Simulation summary

| formula | system | method | remark | net spin magnetization summed over all As sites [electrons] | net spin magnetization summed over all Ga sites [electrons] | net spin magnetization summed over all H sites [electrons] |
|---|---|---|---|---|---|---|
| zinc-blende gallium(III) arsenide | As-H pair (As_Ga–H_i), charge 0, spin 1/2, about C3v symmetry | HSE | this charge is never the stable one | 0.87 | 0.13 | 0.00 |